DFT results

Formula & Case & Method & Remark & Result \\
\hline
bare Mo(110) & reaction Mo(NMe2)4 → Mo(NMe2)3* + NMe2* (Mo(NMe2)4 = tetrakis(dimethylamido)molybdenum) at a full inhibitor layer of acetic acid (bound by AcOH → C2H3O* + O* + ½ H2; 3.9 per nm²), 1.54 nm² cell & optB88-vdW//r²SCAN+rVV10 & not checked against measurements; the inhibitors move aside, over an unknown barrier & reaction energy before product desorption, relative to the separated reactants -0.40 eV \\
the reaction Ni(CH3C(O)CC(CH3)O)* → Ni* + CH3C(O)CC(CH3)O* on Al/Ni-terminated NiAl(110) & - & rev-vdW-DF2 & this method puts whole depositions too far uphill & ΔE of reaction with adsorbates at infinite separation 0.24 eV \\
SiF$_2$CH$_3$* → SiFCH$_3$* + F* on Co/Si-terminated CoSi(100) & - & r²SCAN+rVV10//rev-vdW-DF2 & not checked against measurements; the slab's lower magnetic state isn't used & ΔE of reaction with adsorbates at infinite separation 0.49 eV \\
amorphous SiBCN containing 8 atomic percent hydrogen (modeled as Si$_{28}$B$_{24}$N$_{54}$C$_8$H$_{10}$) & reaction Si-C + HF → Si-F + H-C of one molecule with one Si-C bond, for one 1.98 Å Si–C bond selected for low transition-state energy, attacked Si coordinated by 3 N and 1 C, leaving C by 1 B and 3 Si, at 97°, 102° and 136° to the breaking bond & r²SCAN on r²SCAN+rVV10 geometries & the same calculation in r2SCAN+rVV10 missed its lab check on reaction energies; the glass is a bond-switching model; other bonds change too; this glass's gap and easiest reactions may be those of defects; the molecule splits at another bond first & overall reaction energy from the free gas molecule and guest-free glass to the product (negative if downhill) 1.25 eV \\